DFT results

Task: estimate the optB88-vdW//rev-vdW-DF2 result for the surface reaction CoH(PF3)_ads → Co(PF3)_ads + H_ads on CoAl(110), Al/Co termination (remark: the same calculation in rev-vdW-DF2 missed its lab check; a ligand is bound by another atom than usual; the program warned about an electronic state).
Answer: transition-state energy relative to the adsorbed reactant 0.16 eV